Calculated properties

WN (Pm-3m), B trapped at a vacancy of W, B next to 3 N / r²SCAN / d$_{min}$(B-N) 1.44 Å / separation between B and the nearest non-vacant N site of the ideal lattice 1.63 Å / off-centre distance of B from the nearest W vacancy site 2.1 Å
TaN (P-62m), interstitial B, most stable site, B takes a site of N and pushes that atom out, B next to 1 N, host N displaced off the lattice sites / r²SCAN / d$_{min}$(B-N) 1.59 Å / distance from B to the nearest ideal N lattice site (vacant) 0.35 Å